Simulation summary

Task: estimate the the study of adsorption in HSE06+D4 (starting from r2SCAN+rVV10's structures) result for the (010) TaIn6Ni12Te12 surface [P21/m, #11].
Answer: E_ads(C) from HSE06+D4 3.56 eV

Task: estimate the the study of adsorption in HSE06+D4 (starting from r2SCAN's structures) result for the (0001) In4Mo6Mg2Sc3C6 surface [P-3c1, #165].
Answer: E_ads(C) from HSE06+D4 4.04 eV, E_ads(O) from HSE06+D4 0.11 eV and E_ads(C) − E_ads(O) (HSE06+D4) 3.93 eV